Simulation summary

Ti$_{20}$Mo$_{4}$N$_{23}$ (P4/mmm) by DFT-r2SCAN -> net magnetization 0.0 Bohr magnetons per atom
La$_{2}$Zn$_{2}$SbAsO$_{2}$ (Pmma) by DFT-HSE06 -> formation energy per atom -1.9 eV atom⁻¹
double perovskite Ca$_{2}$GaTaO$_{6}$ by DFT-r2SCAN -> ρ 6.18 g cm⁻³, ΔE vs. competing phases -18 meV per atom, cohesive energy 6.25 eV atom⁻¹
ternary skutterudite Rh2Ge3Se3 (R-3), (31-42) surface by r2SCAN+rVV10 -> surface energy per unit area 1.2 J m⁻²
AgZnF$_{7}$ (Imma), (001)-oriented surface by r2SCAN+rVV10 -> E$_{vac}$ − E$_{VBM}$ (semilocal DFT) 10.36 eV, semi-local DFT electron affinity (EA) 9.89 eV
Zr$_{2}$Ni$_{2}$H$_{5}$ (Amm2), (102)-oriented surface, nonmagnetic calculation by DFT-r2SCAN -> surface energy per unit area 1.4 J m⁻²
BaHfSe3 (Pnma), (101) surface by r2SCAN+rVV10 -> surface energy per unit area 0.7 J m⁻²
ZrGa2 (P63/mmc), (20-21) surface by DFT-r2SCAN -> surface energy per unit area 1.4 J m⁻²
Y$_{3}$PuGe$_{3}$ (R3c) by DFT-r2SCAN -> volume per atom 25 Å³ per atom
LaCo4B (P6/mmm), compare: mixture by DFT-PBEsol -> electronic band gap from the PBE functional revised for solids (PBEsol) 0.00 eV
WFeSi (F-43m) by DFT-HSE06 -> calculated min. direct gap 1.43 eV
ordered In$_{0.5}$Ga$_{1.5}$O$_{3}$ (P$\bar{1}$), start: r²SCAN, carriers: electrons by G0W0@r2SCAN -> G₀W₀ conduction-band effective mass in the light-mass direction 0.25 mₑ, G₀W₀ conduction-band effective mass in the heavy-mass direction 0.26 mₑ, assured DOS mass m$_{d}$* for electrons from G₀W₀ 0.25 mₑ, electron complexity factor (G0W0) 1, assured electron complexity factor (G0W0) 1